Simulation summary

1. pristine (0001) facet of α-phase Al2O3, N atom (bonded to 2 C and Hf) of intact adsorbed Hf(NEtMe)4, 0.73 nm⁻² coverage: r2SCAN+rVV10 d_min(N–C) 1.45 Å, distance from N to its farthest bonded C neighbor 1.46 Å, length of the N–Hf bond 2.11 Å, height along the surface normal, measured from the adsorbate-free slab's topmost heavy atom 4.0 Å
2. (101) surface of α-cristobalite SiO2 with NH2 at a coverage of 4.9 nm⁻², N atom (in C9H24HfN3; bonded to 2 C and Hf; one of 2 alike) of the adsorbed product of the step N-H* + Hf(NEtMe)4 → N-Hf(NEtMe)3* + HNEtMe, 0.61 nm⁻² coverage: r2SCAN+rVV10 (remark: one of several forms of this termination; the surface is metastable, as it has a lower form; the product may have lower forms) d_min(N–C) 1.44 Å, distance from N to its farthest bonded C neighbor 1.45 Å, length of the N–Hf bond 2.04 Å, height along the surface normal, measured from the adsorbate-free slab's topmost heavy atom 3.0 Å